KPdF3 (Pnma): theory against experiment

Density: experiment: 4.4 g/cm³ (orthorhombic, GdFeO3 type, calculated from X-ray cell) | calculated: DFT-HSE06 4.33 g/cm³; DFT-r2SCAN 4.39 g/cm³; DFT-PBE 4.23 g/cm³